First-principles data

wurtzite AlN in P6₃mc, C_N, charge 0, spin 1/2, about Cs symmetry, nucleus: Al with 3 N at 1.89 Å and 1 C at 1.93 Å, 1.93 Å from the atom with the most spin | r2SCAN on HSE06 geometries | quadrupole coupling eQVzz/h of ²⁷Al: -5.12 MHz | net spin on the atom (in its Voronoi cell): 0.001 electrons
alpha-Al2O3 in R-3c, vacancy of Al, charge +1, spin 1, about C1 symmetry, nucleus: Al with 6 O at 1.82 to 1.98 Å, 1.93 Å from the atom with the most spin | r2SCAN on HSE06 geometries (remark: the state is in doubt) | quadrupole coupling eQVzz/h of ²⁷Al: 3.12 MHz | net spin on the atom (in its Voronoi cell): -0.006 electrons